Computed values

| crystal | system | functional | solution energy of Ca at the solubility limit [eV] | Ca solute misfit volume ΔV [Å³] |
|---|---|---|---|---|
| 211 MAX phase AlZr2C | dilute Ca solute | r²SCAN | 1.07 | 7.2 |